Computed values

* SiH4* → SiH3* + H* step on Ni/Si-terminated NiSi(111) carrying 1.3 preadsorbed N,N'-diisopropylacetamidinate (iPr-amd) ligands per nm², 1.54 nm² cell, iPr-amd: N,N'-diisopropylacetamidinate: optB88-vdW//rev-vdW-DF2 (remark: the same calculation in rev-vdW-DF2 missed its lab check on clean surfaces' barriers; no saddle was found on the path; the clean surface's cell may differ in width; the clean surface's value is doubtful; it binds differently on the clean surface) highest energy along the proposed pathway minus the clean-surface value, both relative to the gas phase 0.00 eV
* O2(ads) → 2 O(ads) on the Ir(211) surface with a preadsorbed MeCp coverage of 1.6 nm⁻², 1.82 nm² surface supercell: RPBE//rev-vdW-DF2 (remark: no saddle was found on the path; the clean surface's value is doubtful; the clean surface's cell may differ in width) highest energy along the proposed pathway minus the clean-surface value, both relative to the gas phase -0.06 eV
* reaction Mo((CH3)3CN)2Cl2* → Mo((CH3)3CN)2Cl* + Cl* on Mo(110) precovered with 9.1 NH per nm², 1.75 nm² surface supercell: rev-vdW-DF2 (remark: this method missed its lab check on clean surfaces' barriers; the layer has a lower arrangement that the search missed; the barrier may be far too high, as the path may not begin at the reactant's lowest pose; no saddle was found on the path; the clean surface's value is doubtful) highest energy along the proposed pathway minus the clean-surface value, both relative to the gas phase 2.35 eV